First-principles data

beta-Si3N4 in P6_3/m, neutral missing Si atom, calculated in a cell of 28 atoms; PBE; average nearest-neighbor outward relaxation at the defect site: 0.131 Å; displacement d_max of the most displaced host atom: 0.196 Å
trigonal Zn2Hg3MgS6 in P3m1, neutral Zn antisite on the Hg site (site 3 of 3), calculated in a cell of 36 atoms; PBE; average nearest-neighbor outward relaxation at the defect site: -0.186 Å; displacement d_max of the most displaced host atom: 0.193 Å
orthorhombic Ti2SrBaO6 in Imm2, neutral missing Ti atom, calculated in a cell of 30 atoms; PBE; average nearest-neighbor outward relaxation at the defect site: 0.174 Å; displacement d_max of the most displaced host atom: 0.272 Å
rutile-type RhO2, neutral missing Rh atom, calculated in a cell of 24 atoms; PBEsol; average nearest-neighbor outward relaxation at the defect site: 0.074 Å; displacement d_max of the most displaced host atom: 0.105 Å
trigonal NbSi2 in P3_212, neutral Nb antisite on the Si site, calculated in a cell of 27 atoms; r2SCAN; average nearest-neighbor outward relaxation at the defect site: 0.017 Å; displacement d_max of the most displaced host atom: 0.119 Å
trigonal AlB2As2P in P3m1, neutral B antisite on the Al site (site 2 of 2), calculated in a cell of 48 atoms; PBEsol; average nearest-neighbor outward relaxation at the defect site: -0.247 Å; displacement d_max of the most displaced host atom: 0.272 Å
rhombohedral AlGa5As6 in R3, neutral missing As atom (site 4 of 4), calculated in a cell of 48 atoms; PBE; average nearest-neighbor outward relaxation at the defect site: -0.187 Å; displacement d_max of the most displaced host atom: 0.442 Å
trigonal MoNbS2Se2 in P3m1, neutral missing Se atom (site 1 of 4), calculated in a cell of 36 atoms; r2SCAN+D3(BJ); average nearest-neighbor outward relaxation at the defect site: 0.017 Å; displacement d_max of the most displaced host atom: 0.115 Å
orthorhombic VMgNaO4 in Cmcm, neutral vanadium antisite on the Mg site, calculated in a cell of 28 atoms; PBEsol; average nearest-neighbor outward relaxation at the defect site: -0.075 Å; displacement d_max of the most displaced host atom: 0.084 Å
B2 ZnAu in Pm-3m, neutral missing Zn atom, calculated in a cell of 32 atoms; PBE; average nearest-neighbor outward relaxation at the defect site: -0.050 Å; displacement d_max of the most displaced host atom: 0.050 Å
trigonal NiCo2Si6 in P-3m1, neutral missing Si atom (next to 4 Co), calculated in a cell of 36 atoms; LDA; average nearest-neighbor outward relaxation at the defect site: -0.031 Å; displacement d_max of the most displaced host atom: 0.098 Å
monoclinic Pd3CoTiSi10 in Cm, neutral Pd antisite on the Si site (site 9 of 10), calculated in a cell of 45 atoms; PBE; average nearest-neighbor outward relaxation at the defect site: 0.062 Å; displacement d_max of the most displaced host atom: 0.259 Å